First-principles data

When an interstitial O2 molecule in amorphous InGaZnO4 of low density (4.75 g/cm³) (at a site beside a void where it rests at charge 0 as a triplet O2 molecule, with O bonded to no metal, and O bonded to no metal) is calculated with HSE06 (relaxed in HSE06) (remark: a learned potential made the glass; not checked against measurements, and a related check on crystals missed; one site in one model), the (−2/−1) level's depth below the conduction band minimum is -0.15 eV.